Simulation summary

Q: What does GFN1-xTB (tight binding) give for orthorhombic Ti2MgO4 in #63?
A: The electronic DOS in a window of about ±0.4 eV centered on the Fermi energy is 0.968 states/eV per atom and the ω_max(Γ) of the simulation cell is 572.6 cm-1.

Q: What does vdW-DF give for rhombohedral TlHgAs3O6 in #146?
A: The cell volume per atom is 20.5 A^3/atom.

Q: What does mTASK give for hexagonal GaBr2I in #194 ((11-20) plane strained biaxially by -0.5%)?
A: The computed minimum direct band gap is 2.039 eV.

Q: What does SCAN0 give for tetragonal ZnCuAgSiSe4 in #82?
A: The computed minimum direct band gap is 2.374 eV.

Q: What does r2SCAN+D3(BJ)-ATM give for tetragonal Al3CuAs2Se2 in #115?
A: The frequency of the lowest Γ-point optical mode (negative values denote imaginary frequencies) is 60.77 cm-1, the ⟨ε∞⟩ is 7.561 and the isotropically averaged refractive index n(λ → ∞) is 2.750.

Task: estimate the PBEsol+SOC result for TiMoCo6 in P4/mmm (on the lattice of TiMoRu6) (remark: doubtful).
Answer: electronic DOS in a window of about ±0.2 eV centered on the Fermi energy 1.090 states/eV per atom, highest spin magnetic moment among all atomic sites 1.043 Bohr magnetons and magnitude of the largest atomic orbital magnetic moment 0.070 Bohr magnetons

Task: estimate the optB88-vdW result for trigonal ordered Ba0.5Ca0.5AgZn in #164.
Answer: electronic DOS in a window of about ±0.2 eV centered on the Fermi energy 0.603 states/eV per atom

Task: estimate the hybrid DFT (HSE06) result for TlInZnSiTe4 in I222.
Answer: cell volume per atom 30.9 A^3/atom

Q: What does SevenNet-0 (machine-learned potential) give for LaPtAs in P63/mmc?
A: The E_f is -1.32 eV/atom.

Task: estimate the vdW-DF2 result for tetragonal CuPb2O2F2 in #139.
Answer: cell volume per atom 16.0 A^3/atom

Q: What does DFT (r2SCAN) give for trigonal Zn5MgS4Se2 in #156 ((0001) plane strained biaxially by +1%)?
A: The cell volume per atom is 21.4 A^3/atom.

Task: estimate the hybrid DFT (HSE06) result for monoclinic ordered CdSe0.25Te0.75 in #6 ((001)-plane biaxial strain: -1.5%, cell clamped out of plane).
Answer: frequency of the lowest Γ-point optical mode (negative values denote imaginary frequencies) 27.40 cm-1